{"compound": "the aqueous cleavage of the Ge-Ge bond of GeF3-GeH3 (a cluster model of germanium) by F⁻", "system": "3 further explicit waters, etchant at 1 mol/L, associative path", "method": "ωB97M-V/SMD//B3LYP-D4", "remark": "this method missed its lab check; no saddle was found, so a constrained structure stands in for it", "relative electronic energy of TS1 (Ge–F bond forming, separated reactants = 0) [kJ mol⁻¹]": -27.6}
{"compound": "SiO2 on 4H-SiC(0001) and (000-1)", "system": "Si atom (bonded to 4 O at 1.56 to 1.76 Å; 0.0 Å from the defect's centre; 4.3 Å into the amorphous SiO2 from the interface at the Si face (0001) of 4H-SiC) at a Si dangling bond (backed by three O) (charge +1; 4.3 Å into the amorphous SiO2 from the interface at the Si face (0001) of 4H-SiC) in a stack", "method": "HSE06 ΔSCF", "remark": "atoms' shifts narrowly missed their lab check; one small model of the interface; the frozen core made Si's shifts 12% too large in test molecules; includes this model's interface dipole", "Si 2p binding energy shift with respect to the average in the interior of defect-free 4H-SiC [eV]": 4.19}
{"compound": "V_O in a-In-Zn-O (In:Zn = 1:3)", "system": "153-atom sample no. 7", "method": "r2SCAN + transition-state theory", "remark": "a learned potential made the glass; not checked against measurements; corrected for the glass's own relaxation", "log D (base 10, D in cm²/s) for the +2 charge state at 100 °C": -17.7, "log D (base 10, D in cm²/s) for the +2 charge state at 200 °C": -14.4, "log D (base 10, D in cm²/s) for the +2 charge state at 300 °C": -12.3, "log D (base 10, D in cm²/s) for the +2 charge state at 400 °C": -10.8}
{"compound": "amorphous mixed oxide of indium, gallium and zinc in the atomic proportions 1:1:4", "system": "Zn atom (bonded to 4 O at 1.91 to 2.00 Å), defect-free, quenched sample 1", "method": "r2SCAN", "remark": "such values missed their lab check; a learned potential made the glass", "C_Q(⁶⁷Zn) [MHz]": -13.9, "η (EFG)": 0.83}